Calculated properties

With r²SCAN on HSE06 geometries, we obtain for interstitial Pt (Pt_i) in Si (charge +1, spin 1/2, about C2h symmetry, nucleus: Si with 4 Si at 2.35 to 2.37 Å, 3.75 Å from the atom with the most spin, mean of 4 alike) (remark: probably depends on the cell's size; the isotropic part lacks core polarization) an A_iso(²⁹Si) of -6.33 MHz and a b(²⁹Si) (A∥ = a + 2b) of -1.69 MHz. With HSE06, we obtain for a vacancy of C next to a vacancy of Si in 4H-SiC (P63mc) (4H polytype, charge -3, spin 1/2, on the hexagonal site of C and the quasi-cubic site of Si, about Cs symmetry, nucleus: Si with 4 C at 1.88 Å, 3.06 Å from the atom with the most spin, mean of 2 alike) (remark: the isotropic part lacks core polarization) an A_iso(²⁹Si) of -24.9 MHz and a b(²⁹Si) (A∥ = a + 2b) of -2.20 MHz. Calculations on a C–C defect pair (C_Si–C_Si) in α-quartz SiO2 (#154) (charge +1, spin 1/2, about C1 symmetry, nucleus: Si with 4 O at 1.60 to 1.66 Å, 1.66 Å from the atom with the most spin) with PBEsol on HSE06 geometries (remark: the isotropic part lacks core polarization) yield an A_iso(²⁹Si) of 40.4 MHz and a b(²⁹Si) (A∥ = a + 2b) of -0.82 MHz. Calculations on a B–B defect pair (B_Si–B_Si) in beta-Si3N4 (charge -1, spin 1/2, about Cs symmetry, nucleus: Si with 4 N at 1.73 to 1.76 Å, 3.28 Å from the atom with the most spin, mean of 4 alike) with DD-PBE0 on HSE06 geometries (remark: the isotropic part lacks core polarization) yield an A_iso(²⁹Si) of 2.72 MHz and a b(²⁹Si) (A∥ = a + 2b) of -0.55 MHz. With PBEsol on HSE06 geometries, we obtain for a vacancy–C defect pair (V_Si–C_Si) in zinc-blende SiGe (#216) (an ordered alloy, charge -1, spin 1/2, about Cs symmetry, nucleus: Si with 4 Ge at 2.40 to 2.41 Å, 2.41 Å from the atom with the most spin, mean of 2 alike) (remark: the ground state is unsure; may be spin-contaminated; the isotropic part lacks core polarization) an A_iso(²⁹Si) of -18.4 MHz and a b(²⁹Si) (A∥ = a + 2b) of -5.22 MHz. With DD-PBE0 on HSE06 geometries, we obtain for the Si vacancy (V_Si) in Si2N2O (#36) (charge +1, spin 1/2, about C1 symmetry, nucleus: Si with 1 O at 1.62 Å and 3 N at 1.72 to 1.73 Å, 3.42 Å from the atom with the most spin) (remark: the state is in doubt; the isotropic part lacks core polarization) an A_iso(²⁹Si) of 6.84 MHz and a b(²⁹Si) (A∥ = a + 2b) of -0.28 MHz.